Calculated properties

Compound, Case, Method, Remark, Result
gaseous PMe2(NCO), name: (isocyanato)dimethylphosphine, G0W0@ωB97X-D3(BJ)//ωB97X-D3(BJ), not checked against measurements, "binding energy of occupied level 11 (counted from the highest, with levels of like energy grouped) 20.3 eV; binding energy of occupied level 12 (counted from the highest, with levels of like energy grouped) 22.9 eV; binding energy of occupied level 13 (counted from the highest, with levels of like energy grouped) 24.4 eV; binding energy of occupied level 14 (counted from the highest, with levels of like energy grouped) 29.1 eV; binding energy of occupied level 15 (counted from the highest, with levels of like energy grouped) 33.8 eV"
gaseous SiH3(iPr), name: isopropylsilane, G0W0@ωB97X-D3(BJ)//ωB97X-D3(BJ), not checked against measurements, "binding energy of occupied level 11 (counted from the highest, with levels of like energy grouped) 22.5 eV; binding energy of occupied level 12 (counted from the highest, with levels of like energy grouped) 25.0 eV"
gaseous CClBrI2, name: bromochlorodiiodomethane, G0W0@ωB97X-D3(BJ)//ωB97X-D3(BJ), not checked against measurements, "binding energy of occupied level 11 (counted from the highest, with levels of like energy grouped) 21.9 eV; binding energy of occupied level 12 (counted from the highest, with levels of like energy grouped) 23.0 eV; binding energy of occupied level 13 (counted from the highest, with levels of like energy grouped) 25.2 eV; binding energy of occupied level 14 (counted from the highest, with levels of like energy grouped) 27.7 eV"